Simulation summary

crystal & space group & system & method & result \\
\hline
Bi2MgSe4 & R-3m & interstitial H & DD-RSH-CAM & (-1/+1) CTL above the VBM 0.93 eV; (-1/+1) CTL below the CBM 0.28 eV \\
Ni$_{2}$Pt$_{6}$Al & C2/m & - & r2SCAN + SOC & orbital moment per Ni atom for M ∥ [0.27 0 1] 0.021 μ_B; orbital moment per Ni atom for M ∥ [1 0 −0.02] 0.021 μ_B \\